Simulation summary

We ran DFT (PBE) on ordered Cd<sub>0.5</sub>Zn<sub>0.5</sub>S [#115] (+2% uniaxial strain along [110], other dimensions held) and found that its conduction-band effective mass is 0.15 m_e. When ordered CdS<sub>0.75</sub>Se<sub>0.25</sub> [#215] (+2% uniaxial strain along [110], other dimensions held) is calculated with DFT (PBE), the conduction-band effective mass is 0.09 m_e. When MoSeTe [#6] (+1.6% biaxial strain in the (001) plane, other dimensions held) is calculated with vdW-DF-C09, the conduction-band effective mass is 0.81 m_e. When Hg<sub>2</sub>SO<sub>4</sub> [#13] (-3% biaxial strain in the (001) plane) is calculated with rev-vdW-DF2, the conduction-band effective mass is 0.39 m_e. When ordered GaSe<sub>0.5</sub>S<sub>0.5</sub> [#186] (-2% uniaxial strain along [1-100]) is calculated with PBE+D3(BJ), the conduction-band effective mass is 0.41 m_e. We ran DFT (PBE) on PbCsClI<sub>2</sub> [#47] (at 2 GPa) (remark: doubtful) and found that its conduction-band effective mass is 0.81 m_e. When Sn<sub>3</sub>TiO<sub>8</sub> [#71] is calculated with DFT (PBEsol) (remark: doubtful), the conduction-band effective mass is 0.37 m_e. When LiBaBi [P-6m2] is calculated with PW91, the conduction-band effective mass is 0.08 m_e. We ran r²SCAN+rVV10 on GeSc<sub>2</sub>Te<sub>4</sub> [#166] and found that its conduction-band effective mass is 1.14 m_e. We ran DFT (PBE) on Y2ScInN4 [R3m] (+0.5% biaxial strain in the (11-20) plane) (remark: doubtful) and found that its conduction-band effective mass is 0.38 m_e. When AgScS<sub>2</sub> [#160] is calculated with mBJ, the conduction-band effective mass is 0.85 m_e. We ran DFT (PBEsol) on glaserite-type K<sub>1.5</sub>Na<sub>0.5</sub>CrO<sub>4</sub> (+3% uniaxial strain along [0001], other dimensions held) (remark: doubtful) and found that its conduction-band effective mass is 5.01 m_e. We ran TASK on ordered Ga<sub>1.5</sub>Al<sub>0.5</sub>O<sub>3</sub> [#8] (-1.5% biaxial strain in the (010) plane) and found that its conduction-band effective mass is 0.34 m_e. When ordered MoS<sub>1.5</sub>Se<sub>0.5</sub> [#156] (+1.2% shear strain between [11-20] and [0001]) is calculated with GFN1-xTB (tight binding) (remark: doubtful: it relaxed to a cell whose proportions differ from the given one's by over 8%), the conduction-band effective mass is 0.81 m_e. We ran DFT (PBEsol) on pyrite-type ZnSe2 [Pa-3] (-2% uniaxial strain along [110]) (remark: doubtful: the k-points may have missed a band edge, or a crossing of bands) and found that its conduction-band effective mass is 0.40 m_e. We ran DFT (PBEsol) on SrCaHf2O6 [Pmm2] and found that its conduction-band effective mass is 0.74 m_e.